Si2GeO6 (space group C222)
functional: MACE-MPA-0 (machine-learned potential)
remark: doubtful: the cell and its end members may not have kept one structure
mixing enthalpy with respect to P6222 SiO2 and P6222 GeO2: 4.015 meV atom⁻¹